crystal & symmetry & system & method & remark & result \\
\hline
NiSi & Pnma & free-standing 1.19 nm diameter [100] nanowire, 48 atoms per repeat, as Ni24Si24, 300 K, current along the wire & RPBE on rescaled r2SCAN geometries & not checked against measurements & ballistic quantum conductance at ΔE$_F$ = -0.2 eV 4.45 G₀; ballistic quantum conductance at ΔE$_F$ = -0.1 eV 4.81 G₀; ballistic quantum conductance at ΔE$_F$ = +0.1 eV 4.19 G₀; ballistic quantum conductance at ΔE$_F$ = +0.2 eV 5.47 G₀ \\
gold & Fm-3m & freestanding [100]-oriented nanowire, 0.57 nm in diameter,, 6 atoms per repeat, 300 K, current along the wire & RPBE on rescaled r2SCAN geometries & not checked against measurements; partly reconstructed from the ideal cut & ballistic quantum conductance at ΔE$_F$ = -0.2 eV 3.00 G₀; ballistic quantum conductance at ΔE$_F$ = -0.1 eV 3.00 G₀; ballistic quantum conductance at ΔE$_F$ = +0.1 eV 3.00 G₀; ballistic quantum conductance at ΔE$_F$ = +0.2 eV 3.00 G₀ \\
molybdenum monophosphide & P-6m2 & freestanding [0001]-oriented nanowire, 0.48 nm in diameter,, 4 atoms per repeat, as Mo2P2, 300 K, current along the wire & r2SCAN & not checked against measurements; partly reconstructed from the ideal cut; gapped, so only thermal carriers conduct and the value is very unsure & G$_{ball}$ 0.0001 G₀; ballistic conductance normalised to cross-sectional area 0.000 ×10¹⁵ S/m²; Sharvin conductance per unit area relative to the bulk value 0.0001; conductivity ratio σ/σ$_{bulk}$ assuming equal, constant relaxation times 0.000 \\
cobalt metal & Fm-3m & freestanding [100]-oriented nanowire, 0.48 nm in diameter,, 6 atoms per repeat, 300 K, current along the wire & RPBE on rescaled PBEsol geometries & not checked against measurements & G$_{ball}$ 3.08 G₀; ballistic conductance normalised to cross-sectional area 1.26 ×10¹⁵ S/m²; Sharvin conductance per unit area relative to the bulk value 0.768; conductivity ratio σ/σ$_{bulk}$ assuming equal, constant relaxation times 1.18; relative contribution of the majority spin channel to the total ballistic conductance 49 % \\
iridium & Fm-3m & freestanding [100]-oriented nanowire, 1 nm in diameter,, 21 atoms per repeat, 300 K, current along the wire & r2SCAN & not checked against measurements & G$_{ball}$ 8.78 G₀; ballistic conductance normalised to cross-sectional area 0.873 ×10¹⁵ S/m²; Sharvin conductance per unit area relative to the bulk value 0.431; conductivity ratio σ/σ$_{bulk}$ assuming equal, constant relaxation times 0.204 \\
aluminium & Fm-3m & freestanding [111]-oriented nanowire, 2.1 nm in diameter,, 151 atoms per repeat, 300 K, current along the wire & PBEsol on rescaled r2SCAN geometries & not checked against measurements; the k-mesh may miscount a channel & G$_{ball}$ 33.0 G₀; ballistic conductance normalised to cross-sectional area 0.728 ×10¹⁵ S/m²; Sharvin conductance per unit area relative to the bulk value 0.493; conductivity ratio σ/σ$_{bulk}$ assuming equal, constant relaxation times 0.272 \\
rhodium aluminide & Pm-3m & freestanding [100]-oriented nanowire, 1.16 nm in diameter,, 24 atoms per repeat, as Al12Rh12, 300 K, current along the wire & RPBE on rescaled r2SCAN geometries & not checked against measurements & ballistic quantum conductance at ΔE$_F$ = -0.2 eV 10.2 G₀; ballistic quantum conductance at ΔE$_F$ = -0.1 eV 11.2 G₀; ballistic quantum conductance at ΔE$_F$ = +0.1 eV 8.78 G₀; ballistic quantum conductance at ΔE$_F$ = +0.2 eV 8.95 G₀ \\
ruthenium monoaluminide & Pm-3m & freestanding [111]-oriented nanowire, 0.44 nm in diameter,, 6 atoms per repeat, as Al3Ru3, 300 K, current along the wire & PBEsol on rescaled r2SCAN geometries & not checked against measurements & ballistic quantum conductance at ΔE$_F$ = -0.2 eV 3.54 G₀; ballistic quantum conductance at ΔE$_F$ = -0.1 eV 2.62 G₀; ballistic quantum conductance at ΔE$_F$ = +0.1 eV 1.93 G₀; ballistic quantum conductance at ΔE$_F$ = +0.2 eV 2.13 G₀ \\
osmium & P6$_3$/mmc & freestanding [0001]-oriented nanowire, 0.64 nm in diameter,, 10 atoms per repeat, 300 K, current along the wire & PBEsol on rescaled r2SCAN geometries & not checked against measurements; functionals differ widely on its moments & G$_{ball}$ 5.81 G₀; ballistic conductance normalised to cross-sectional area 1.39 ×10¹⁵ S/m²; Sharvin conductance per unit area relative to the bulk value 0.965; conductivity ratio σ/σ$_{bulk}$ assuming equal, constant relaxation times 0.522; max(G$_{up}$, G$_{down}$)/G$_{total}$ in the ballistic limit 50 % \\
TaN & P-6m2 & free-standing 1.23 nm diameter [10-10] nanowire, 56 atoms per repeat, as Ta28N28, 300 K, current along the wire & RPBE on rescaled r2SCAN geometries & not checked against measurements; very sensitive to the Fermi level; the k-mesh may miscount a channel & G$_{ball}$ 1.51 G₀; ballistic conductance normalised to cross-sectional area 0.0968 ×10¹⁵ S/m²; Sharvin conductance per unit area relative to the bulk value 2.34; conductivity ratio σ/σ$_{bulk}$ assuming equal, constant relaxation times 0.653; relative contribution of the majority spin channel to the total ballistic conductance 70 % \\
Al3Ti & I4/mmm & free-standing 0.79 nm diameter [100] nanowire, D022 structure, 12 atoms per repeat, as Al9Ti3, 300 K, current along the wire & PBEsol on rescaled r2SCAN geometries & not checked against measurements & G$_{ball}$ 2.66 G₀; ballistic conductance normalised to cross-sectional area 0.421 ×10¹⁵ S/m²; Sharvin conductance per unit area relative to the bulk value 0.766; conductivity ratio σ/σ$_{bulk}$ assuming equal, constant relaxation times 0.256; relative contribution of the majority spin channel to the total ballistic conductance 60 % \\
MoSi2 & I4/mmm & free-standing 1.06 nm diameter [100] nanowire, 21 atoms per repeat, as Mo7Si14, 300 K, current along the wire & PBEsol + non-self-consistent spin-orbit coupling on rescaled r2SCAN geometries & not checked against measurements; functionals differ widely on its moments; its moments gain little, and may vanish with more k-points & ballistic quantum conductance at ΔE$_F$ = -0.2 eV 7.41 G₀; ballistic quantum conductance at ΔE$_F$ = -0.1 eV 7.39 G₀; ballistic quantum conductance at ΔE$_F$ = +0.1 eV 5.41 G₀; ballistic quantum conductance at ΔE$_F$ = +0.2 eV 5.66 G₀ \\
wolfram & Im-3m & freestanding [111]-oriented nanowire, 0.86 nm in diameter,, 10 atoms per repeat, 300 K, current along the wire & PBEsol + non-self-consistent spin-orbit coupling on rescaled r2SCAN geometries & not checked against measurements & ballistic quantum conductance at ΔE$_F$ = -0.2 eV 9.14 G₀; ballistic quantum conductance at ΔE$_F$ = -0.1 eV 9.67 G₀; ballistic quantum conductance at ΔE$_F$ = +0.1 eV 11.3 G₀; ballistic quantum conductance at ΔE$_F$ = +0.2 eV 11.4 G₀ \\
niobium monoarsenide & I4$_1$md & freestanding [100]-oriented nanowire, 1.25 nm in diameter,, 24 atoms per repeat, as Nb12As12, 300 K, current along the wire & r2SCAN & not checked against measurements; partly reconstructed from the ideal cut; magnetic here, unlike the bulk, perhaps spuriously; functionals differ widely on its moments; its moments gain little, and may vanish with more k-points & G$_{ball}$ 3.80 G₀; ballistic conductance normalised to cross-sectional area 0.240 ×10¹⁵ S/m²; Sharvin conductance per unit area relative to the bulk value 4.76; conductivity ratio σ/σ$_{bulk}$ assuming equal, constant relaxation times 2.42; relative contribution of the majority spin channel to the total ballistic conductance 67 % \\
cobalt monosilicide & P2$_1$3 & freestanding [100]-oriented nanowire, 1.08 nm in diameter,, 38 atoms per repeat, as Co19Si19, 300 K, current along the wire & RPBE on rescaled r2SCAN geometries & not checked against measurements; functionals differ widely on its moments & G$_{ball}$ 3.41 G₀; ballistic conductance normalised to cross-sectional area 0.280 ×10¹⁵ S/m²; Sharvin conductance per unit area relative to the bulk value 3.72; conductivity ratio σ/σ$_{bulk}$ assuming equal, constant relaxation times 2.62; relative contribution of the majority spin channel to the total ballistic conductance 59 % \\
scandium trialuminide & Pm-3m & freestanding [100]-oriented nanowire, 1.73 nm in diameter,, 56 atoms per repeat, as Al42Sc14, 300 K, current along the wire & PBEsol on rescaled r2SCAN geometries & not checked against measurements & ballistic quantum conductance at ΔE$_F$ = -0.2 eV 10.6 G₀; ballistic quantum conductance at ΔE$_F$ = -0.1 eV 10.3 G₀; ballistic quantum conductance at ΔE$_F$ = +0.1 eV 9.64 G₀; ballistic quantum conductance at ΔE$_F$ = +0.2 eV 11.3 G₀ \\